With LDA+U, we obtain for the neutral Cr<sub>P</sub> defect in CrLaP<sub>2</sub>O<sub>8</sub> (#147) (simulation box of 36 atoms) a net spin moment of the cell of 10 μB and a largest spin moment on one atom of 2.840 μB.

With hybrid DFT (HSE06), we obtain for Ge substituting for Sn (next to 3 Se and 3 Te) in Pb5Sn2Se2Te5 (Cm) (1 in 6) (remark: doubtful: the cells may differ in a second way, such as a distortion that only some of them made, so their differences needn't come from the stated change) a calculated widest gap near the Fermi level of 0.897 eV and a calculated gap between filled and empty levels of 0.897 eV.

Calculations on AgAu<sub>4</sub>Pt (#36) with hybrid DFT (HSE06) (remark: doubtful: it includes the strain energy of another functional's geometry) yield an energy of formation of 0.0 eV per atom.

Calculations on the (10-11) surface of YScO3 (R-3) (9.1 Å film) with HSE03+SOC yield an ionization potential of 5.3 eV.

With hybrid DFT (HSE06), we obtain for the neutral Sn<sub>Si</sub> defect (site 4 of 5) in Sn<sub>2</sub>Si<sub>5</sub>C (#6) (pure-element reservoirs, 32-atom supercell) (remark: doubtful: it includes the strain energy of another functional's geometry) a defect formation energy of -0.7 eV.

Calculations on a neutral Pt-on-Ge antisite (site 2 of 3) in Ca2NbPt3Ge4 (P-4m2) (30-atom cell, from the pure elements) with hybrid DFT (HSE06) (remark: doubtful: it includes the strain energy of another functional's geometry) yield a defect formation energy of 0.5 eV.

With DFT (PBEsol), we obtain for the Hf<sub>In</sub> defect in indium nitride (1 in every 18 substituted) a substitution energy of -3.5 eV.

With DFT (r2SCAN), we obtain for the neutral V<sub>Pt</sub> defect in AlPtCoTi (#119) (pure-element reservoirs, 32-atom supercell) a defect formation energy of 2.9 eV.

Calculations on sodium nickel oxide (#14) with HSEsol yield a calculated band gap of 2.0 eV.

Calculations on the neutral V<sub>O</sub> defect (site 1 of 3) in CoRuBaO<sub>5</sub> (#15) (simulation box of 32 atoms) with GAM (remark: doubtful: the moment doesn't fit the electron count, so bands are partly filled on this k-mesh) yield a net spin moment of the cell of 4.349 μB and a largest spin moment on one atom of 2.568 μB.

With PET-OMat-S (machine-learned potential), we obtain for RhAgCo<sub>6</sub>Ir<sub>4</sub> (#42) a transverse speed of sound in a polycrystal of 2.675 km/s and an elastic Debye temperature of 375.5 K.

Calculations on the neutral Cl<sub>I</sub> defect in Cs<sub>2</sub>TeCl<sub>4</sub>I<sub>2</sub> (#87) (simulation box of 36 atoms) with DFT (r2SCAN) yield a mean outward shift of the defect site's first shell of neighbours of -0.036 Å and a largest shift of a host atom of 0.094 Å.

Calculations on a slab cut parallel to the (110) plane of Al<sub>3</sub>Ru<sub>2</sub>Mg (ca. 9 Å thick, in the ordered crystal's own setting, outermost Al sites occupied by Ga) with DFT (r2SCAN) yield a work function of 4.3 eV.

With PET-OMat-S (machine-learned potential), we obtain for AlSc<sub>4</sub>As<sub>3</sub>Se<sub>3</sub> (#25) a volume of 29 Å³ per atom.

With r²SCAN+rVV10, we obtain for wolframite-type scandium tantalate (#13) a calculated widest gap near the Fermi level of 4.691 eV and a calculated gap between filled and empty levels of 4.691 eV.

With MACE-MPA-0 (machine-learned potential), we obtain for ZrRu2Si2 (I4/mmm) a volume of 16 Å³ per atom.

With DFT-LDA, we obtain for Sn2PtSe6 (R-3) a mean electron mass of 0.68 electron masses.

Calculations on the Ge<sub>P</sub> defect (next to 1 Al and 3 Ga) in Al<sub>3</sub>Ga<sub>2</sub>N<sub>3</sub>P<sub>2</sub> (#160) (1 in every 8 substituted) with PET-OMAD-S (machine-learned potential) yield a substitution energy of 1.3 eV.

With GFN1-xTB (tight binding), we obtain for the neutral H<sub>i</sub> defect in B<sub>5</sub>P<sub>2</sub>As<sub>2</sub>Sb (#160) (simulation box of 30 atoms) a calculated widest gap near the Fermi level of 0.525 eV and a calculated gap between filled and empty levels of 0.000 eV.

With DFT (r2SCAN), we obtain for SrSnSeS (Cm) (remark: doubtful: the cell and its end members may not have kept one structure) an energy of mixing from SrSnS2 and SrSnSe2 in the Cm structure of 7.567 meV/atom.

Calculations on MoNb<sub>2</sub>Te<sub>6</sub> (#12) with r²SCAN+D3(BJ) yield a volume of 27 Å³ per atom.

With DFT (PBEsol), we obtain for dimolybdenum carbide (#162) a lattice constant a of 5.183 Å and a lattice constant c of 4.729 Å.

Calculations on LuS<sub>2</sub> (#12) with r²SCAN+D4 yield a mean electron mass of 0.39 electron masses.

Calculations on the Re<sub>Ir</sub> defect in CuAu-type IrNb (1 in every 16 substituted) with DFT (r2SCAN) yield a density of states within about 0.4 eV of the Fermi level of 0.824 states/eV per atom.